## (110) MgCd2Te3 surface (Cmc21), film thickness 4.5 Å
GAM results
calculated smallest direct gap: 2.355 eV

## SnPt3S8 (P2/m), two-dimensional (2D) nanosheet, number of layers: 3
HSE06+D3 results
calculated smallest direct gap: 2.337 eV

## Zn2OS (I-42d), (110) surface, 8.7 Å film
HSE12 results
calculated smallest direct gap: 3.276 eV

## Mg2STe (R3m)
hybrid DFT (HSE06) results
calculated smallest direct gap: 2.329 eV

## RbBaBr3 (Pmmn), (100) surface, 4.9 Å film
HSE12s results
calculated smallest direct gap: 5.191 eV

## (100) CsTiSeS2 surface (P-1), film thickness 5.4 Å
DFT (r2SCAN) results
calculated smallest direct gap: 1.442 eV

## BaPdO3 (C2/m), (100) surface, 9.7 Å film
HISS results
calculated smallest direct gap: 4.413 eV

## NaAlI4 (sodium aluminum iodide) (I-4)
MS1 results
calculated smallest direct gap: 4.718 eV

## RbAgO2 (Cmcm), (100) surface, 9.3 Å film
hybrid DFT (HSE06) results
calculated smallest direct gap: 2.798 eV

## SnSe5 (C2/m), two-dimensional (2D) nanosheet, number of layers: 2
HSE12s results
calculated smallest direct gap: 1.502 eV

## (010) InGa2P2Sb surface (Cm), film thickness 6.2 Å
SCAN+rVV10 results
calculated smallest direct gap: 0.907 eV

## YTlSSe (P63mc), (11-20) surface, 6.0 Å film
HISS results
calculated smallest direct gap: 2.802 eV

## (010) Cd4HgS3Se2 surface (R3m), film thickness 4.2 Å
DFT (PBEsol) results
calculated smallest direct gap: 1.802 eV

## (100) RbAu2PSe4 surface (I222), film thickness 12.8 Å
r2SCAN+D3(BJ)-ATM results
calculated smallest direct gap: 1.746 eV

## LiC2HO2 (P-1), (010) surface, 14.1 Å film
HSE12 results
calculated smallest direct gap: 5.212 eV

## (10-10) LiGaPb2O6 surface (P-31m), film thickness 4.7 Å
DFT (r2SCAN) results
calculated smallest direct gap: 0.624 eV

## (001) YAgSSe surface (P21), film thickness 13.0 Å
N12-SX results
calculated smallest direct gap: 2.502 eV

## Ga2TeS (C2/m), two-dimensional (2D) nanosheet, 1 ML
LDA (VWN) results
calculated smallest direct gap: 1.222 eV

## KIrS2 (R3m)
hybrid DFT (HSE06) results
calculated smallest direct gap: 2.418 eV

## CsLuTe2 (P63/mmc), (11-20) surface, 4.4 Å film
hybrid DFT (HSE06) results
calculated smallest direct gap: 2.958 eV

## Sb2S3 (diantimony trisulfide) (P21/c), two-dimensional (2D) nanosheet, number of layers: 2
HSE06+D3 results
calculated smallest direct gap: 2.742 eV
measured: bulk Sb2S3 (Pnma): smallest direct gap = 1.72 eV (single crystal, optical absorption)

## In3Ga2PSb4 (Imm2)
hybrid DFT (HSE06) results
remark: doubtful
calculated smallest direct gap: 0.241 eV

## IrPTe (P21/c), (001) surface, 9.1 Å film
hybrid DFT (HSE06) results
calculated smallest direct gap: 0.522 eV

## (100) RbO4Br surface (Pnma), film thickness 14.1 Å
N12-SX results
calculated smallest direct gap: 5.703 eV

## SrGeF6 (strontium hexafluorogermanate) (R-3m), (11-20)-oriented surface, film thickness 10.7 Å
HSEsol results
calculated smallest direct gap: 8.163 eV

## (010) RaMg2S3 surface (Immm), film thickness 5.2 Å
hybrid DFT (HSE06) results
calculated smallest direct gap: 3.808 eV

## Sr2CdO3 (P-3m1), (11-20) surface, 10.6 Å film
optB86b-vdW results
calculated smallest direct gap: 1.529 eV

## (110) Al2AsBi surface (I-42d), film thickness 8.5 Å
HSE12+SOC results
calculated smallest direct gap: 1.631 eV

## FrLuSe2, thin (11-20)-oriented layer, thickness t ≈ 8 Å (ordered-cell indices)
DFT (PBEsol) results
calculated smallest direct gap: 1.918 eV

## Ti3Se4 (C2/m), (010) surface, 3.5 Å film
hybrid DFT (HSE06) results
remark: doubtful
calculated smallest direct gap: 0.443 eV

## (010) Hg2ZnSeTe2 surface (Cm), film thickness 4.4 Å
HSE03 results
calculated smallest direct gap: 2.104 eV

## (11-20) SrZnOTe surface (P63mc), film thickness 6.2 Å
N12 results
calculated smallest direct gap: 2.398 eV